## the reaction TiCpCl3* → TiCl3* + (Cp)* on Si/Ti-terminated Ti5Si3(0001)
rev-vdW-DF2 results
remark: this method missed its lab check; the program warned about an electronic state; it probably has a faster way to split; the saddle is mainly another motion than the bond's breaking
activation barrier relative to the adsorbed reactant: 1.34 eV
saddle-point energy with respect to the gaseous reactant: -1.23 eV